DFT results

Calculations on Ag2PbPAs (#99) with r2SCAN+D3(BJ) yield a computed E_gap of 0.0 eV. Calculations on Hf2ZrTiO8 (#6) with GW (G0W0@PBE) yield a computed E_gap of 4.9 eV. Calculations on BaCaTi2O6 (#225) with PBE0 yield a computed E_gap of 4.0 eV. Calculations on TiMo (#65) (uniaxial [010] strain of -0.8%) with DFT (r2SCAN) yield a computed E_gap of 0.0 eV. With GW (G0W0@PBE), we obtain for Mo3WS8 (#25) a computed E_gap of 1.2 eV. Calculations on SnSiC2 (#156) (ε_biax = -0.75% in the (0001) plane) with PBEsol0 yield a computed E_gap of 3.3 eV. Calculations on Cs3BiSbBr9 (#156) with DFT (r2SCAN) yield a computed E_gap of 2.6 eV. With RPBE+D3, we obtain for Zn2Cd3Sn3O8 (P4mm) (at 4 GPa) a computed E_gap of 0.0 eV.